Calculated properties

Calculations on wurtzite AlN, 180° domain wall, (10-10) wall plane (m-plane IDB*, +4% basal-plane biaxial strain) with HSE06 on r2SCAN+rVV10 geometries (remark: not checked against measurements; small changes of the gap are unreliable) yield a computed electronic band gap (of a single domain, on the supercell's k-mesh) of 4.79 eV, a computed electronic band gap (with the walls, on the supercell's k-mesh) of 4.70 eV, an E_VBM − E_VBM(single domain) of 0.06 eV and an E_c − E_c(single domain) of -0.03 eV.
Calculations on gadolinium-doped zinc blende Ga0.75Sc0.25N, 8.33 at.% on the cation sublattice (zero stress, one Ga32Sc12Gd4N48 special quasirandom structure (SQS)) with HSE06 on r2SCAN+rVV10 geometries (remark: this method missed its lab check; 4f levels left out) yield a computed electronic band gap (counting any defect levels) of 3.37 eV.
Calculations on Gd,Ta-codoped polar orthorhombic HfO2 (Pca2₁) with 3.12% Gd and 3.12% Ta on the cation sites (σ = 0, Hf30GdTaO64 SQS (one configuration), homogeneous P reversal through P4_2/nmc) with HSE06 on r2SCAN+rVV10 geometries (remark: 4f levels left out) yield a computed electronic band gap (at the transition state) of 5.68 eV.
With LDA, we obtain for an antiparallel bilayer of PtS2 in AbC AcB stacking (under a vertical pressure of 8 GPa, sites lettered from the bottom, anions in capitals) (remark: not checked against measurements) a computed electronic band gap of 0.72 eV.
With HSE06 on r2SCAN+rVV10 geometries, we obtain for polar orthorhombic Hf0.5Zr0.5O2 (space group 29) with a cation-site Ti fraction of 9.38% (zero stress, one Zr15Hf14Ti3O64 special quasirandom structure (SQS)) (remark: not checked against measurements) a computed electronic band gap (counting any defect levels) of 4.70 eV.
Calculations on rutile TiO2 with 1 O replaced by S in a supercell of 8 formula units (stress-free, space group Cm) with DD-PBE0 on r2SCAN+rVV10 geometries (remark: not checked against measurements) yield a computed electronic band gap of 2.44 eV.
With GGA-PBEsol, we obtain for a (110) superlattice composed of the perovskites SrTiO3 and BaZrO3 (3 and 1 cation planes in turn, stress-free, space group Pmc21) (remark: not checked against measurements; its symmetry isn't settled) a computed electronic band gap of 2.20 eV.
Calculations on polar orthorhombic (space group No. 29) ZrO2 co-substituted with Al (6.25% of cation sites) and Y (6.25% of cation sites) plus compensating O-site vacancies (3.12% of O sites) (zero stress, one Zr28Al2Y2O62 special quasirandom structure (SQS)) with LDA (remark: not checked against measurements; a more distorted form of the stress-free polar phase is lower) yield a computed electronic band gap (counting any defect levels) of 3.31 eV.
With HSE06 on r2SCAN+rVV10 geometries, we obtain for a 5-layer stack of WSe2 in AbA BcB AbA BaB CbC stacking (sites lettered from the bottom, anions in capitals) (remark: not checked against measurements) a computed electronic band gap of 1.63 eV.
With GGA-PBEsol, we obtain for antipolar orthorhombic (Pbca) HfO2 with Ba on 3.12% of the cation sites and compensating vacancies on 1.56% of the O sites (clamped to the polar phase's (111) plane at +2% biaxial strain, in its own lowest orientation, one quasi-random Hf31BaO63 cell) (remark: not checked against measurements) a computed electronic band gap (counting any defect levels) of 4.07 eV.
With r²SCAN, we obtain for In-doped tetragonal (P42/nmc) ZrO2 with In on 6.25% of cation sites and compensating vacancies on 1.56% of O sites (polar-phase (001) in-plane lattice, ε_∥ = -2%, this phase in its lowest-energy epitaxial orientation, single quasirandom Zr30In2O63 supercell) (remark: not checked against measurements) a computed electronic band gap (counting any defect levels) of 4.18 eV.
With HSE06 on r2SCAN+rVV10 geometries, we obtain for O-deficient orthorhombic Pca2_1 Hf0.25Zr0.75O2 with uncompensated vacancies on 3.12% of the O sites (zero stress, one Zr24Hf8O62 SQS supercell, coherent switching, oxygen moving across the cation planes, Pbcm pathway) a computed electronic band gap (at the transition state) of 2.58 eV.
With r²SCAN, we obtain for vacancy-compensated Pr-doped HfO2 (monoclinic, P21/c) with 12.5% Pr on cation sites and 3.12% vacancies on O sites (zero stress, one Hf28Pr4O62 special quasirandom structure (SQS)) (remark: not checked against measurements; 4f levels left out) a computed electronic band gap (counting any defect levels) of 4.26 eV.
With r2SCAN+rVV10, we obtain for tetragonal ZrO2:Ti (P42/nmc, Ti at 6.25% of cations) (polar-phase (001) in-plane lattice, ε_∥ = -2%, this phase in its lowest-energy epitaxial orientation, single quasirandom Zr30Ti2O64 supercell) (remark: not checked against measurements) a computed electronic band gap (counting any defect levels) of 3.90 eV.
Calculations on tetragonal (P42/nmc) HfO2 with Al on 6.25% of the cation sites and Nb on 6.25% of the cation sites (clamped to the polar phase's (001) plane at +2% biaxial strain, in its own lowest orientation, one quasi-random Hf28Al2Nb2O64 cell) with r²SCAN (remark: not checked against measurements; the tetragonal cell is distorted, and is tetragonal only on average) yield a computed electronic band gap (counting any defect levels) of 3.82 eV.
Calculations on magnesium-doped ZrO2 in the polar Pca2_1 phase, Mg on 3.12% of cation sites with compensating V_O on 1.56% of O sites (polar-phase (001) in-plane lattice, ε_∥ = +1%, this phase in its lowest-energy epitaxial orientation, single quasirandom Zr31MgO63 supercell) with LDA (remark: not checked against measurements) yield a computed electronic band gap (counting any defect levels) of 3.58 eV.